Simulation summary

compound; case; method; remark; result
hydroxylated monoclinic ZrO2(-111), with 4.5 bridging OH per nm²; ordered monolayer of the silanetriol C12H28O3Si (O-H* + R-Si(OH)3 → O-Si(OH)2R* + H2O, R = dodecyl), 2.25 molecules per nm², 1 per cell; BEEF-vdW on rev-vdW-DF2 geometries; "not checked against measurements; the silanes aren't cross-linked; protons moved, so the layer isn't quite the equation's product; includes a rearrangement of the surface"; average reaction energy per adsorbate (uncoated surface and gas as reference, negative = favourable) -1.86 eV
clean Cu(100) single-crystal surface; ordered monolayer of the thiol C6HF5S (R-SH → RS* + ½ H2, R = pentafluorophenyl), 3.94 molecules/nm², 2 per cell; rev-vdW-DF2; "not checked against measurements; without the metal adatoms that real thiolates bind"; "average reaction energy per adsorbate (uncoated surface and gas as reference, negative = favourable) -1.78 eV; reaction energy per unit area relative to the uncoated surface and gas-phase molecules (negative = favorable) -7.0 eV/nm²"